Formula & Case & Method & Remark & Adsorption energy (negative if bound) [eV] \\
\hline
adsorbed O$_{2}$ on alpha-quartz SiO$_{2}$(0001), 9.7 geminal SiOH/nm² & coverage 0.70 per nm², intact & rev-vdW-DF2//r2SCAN+rVV10 & the same calculation in r2SCAN+rVV10 missed its lab check & -0.10 \\